Crystal & Symmetry & Case & Functional & Remark & Result \\
\hline
a-InGaZnO (In:Ga:Zn = 3:2:1) & - & O atom (of a hydroxyl; neighbours Ga at 1.88 Å (which has 5 O), In at 2.42 Å (5 O); H at 0.972 Å; 0.97 Å from the defect) at interstitial H (charge -1; as a hydroxyl; nearest metals Ga at 2.4 Å, In at 2.8 Å, In at 2.9 Å, In at 3.1 Å and Ga at 3.1 Å) & LAK on r²SCAN geometries & such values missed their lab check; a learned potential made the glass; metals trap two of the electrons, and in HSE06 such forms are almost never as stable as charge +1; includes a lasting rearrangement of the glass & C_Q(¹⁷O) -6.58 MHz; asymmetry parameter η of the electric field gradient tensor 0.73 \\
reaction RhH(PF3)4(g) + 2 SiH2I2(g) → RhSi(s) + SiI4(g) + 4 PF3(g) + 5/2 H2(g) & - & - & RPBE//rev-vdW-DF2 & this method missed its lab check, putting depositions too far uphill & reaction energy (electronic) 0.09 eV; Gibbs free energy of reaction at 200 °C and 1 bar partial pressure of each gas -3.07 eV; Gibbs free energy of reaction at 300 °C and 1 bar partial pressure of each gas -3.66 eV; Gibbs free energy of reaction at 400 °C and 1 bar partial pressure of each gas -4.25 eV \\
parallel bilayer of WS2 with its upper layer shifted 5/12 of the cell's long diagonal from AbA AbA stacking & - & under a vertical pressure of 1 GPa, sites lettered from the bottom, anions in capitals, AbA BcB is at 1/3 & r²SCAN+rVV10 & not checked against measurements & total energy (enthalpy under pressure) referenced to AbA BcB stacking 10.92 meV per unit cell; interlayer distance between facing atomic planes 3.074 Å; dipole potential step (upper vacuum relative to lower vacuum) -44.3 mV \\
bulk GaAs (F-43m) in which 3.12% of the arsenic sites are occupied by tellurium (impurity density 6.9×10²⁰ cm⁻³) & - & periodic neutral impurities, r2SCAN lattice of the undoped host, spin-orbit coupling neglected & HSE06 on r²SCAN geometries & this method missed its lab check & theoretical electron-induced band gap change in the pristine host (jellium model, equal carrier density) -0.016 eV \\
conversion of [Ti(C$_4$H$_4$O$_6$)(OH)$_2$(H$_2$O)$_2$] to [Ti(C$_4$H$_3$O$_6$)(OH)$_2$(H$_2$O)]⁻ in water by H⁺ dissociation coupled with H$_2$O elimination & - & ligand, in any protonation state: L-tartrate & r²SCAN-D4/SMD//B3LYP-D4 with 12 explicit outer waters & the same calculation in ωB97M-V/SMD missed its lab check; the method's mean absolute error on like measurements is 2.6 log units & acid ionization constant (pK_a) at 25 °C -0.7 \\
AlTi & P4/mmm & randomly placed Al atoms on Ti sites, Ti-site fraction 12%, overall site fraction 5.9/100 & DFT-PBEsol & - & d$_{min}$(Ti–Ti) 2.74 Å; d$_{min}$(Ti–Al) 2.68 Å; d$_{min}$(Al–Al) 2.71 Å \\
non-crystalline HfO$_2$ with 6.7 surface OH groups per square nanometer & - & full inhibitor layer of ethanol (bound by EtOH + OH* → C2H5O* + H2O), lateral cell area 1.19 nm², 5.9 molecules per square nanometre & r²SCAN+rVV10 & one patch of a glass that a learned potential made & largest opening diameter after removal of the most weakly bound molecule 3.3 Å; vdW surface coverage fraction 0.85; D$_{max}$ of the openings in the layer 3.0 Å; average height of each molecule's highest atom above the surface 2.4 Å \\
Cl at the Σ3 (111)[1-10] symmetric tilt grain boundary (coherent twin) in fcc Ir & - & 1.3 solute atoms per nm² & DFT-r2SCAN & this method missed its lab check & impurity segregation energy at its preferred segregation site, relative to its preferred site in bulk iridium (negative if bound) -0.19 eV \\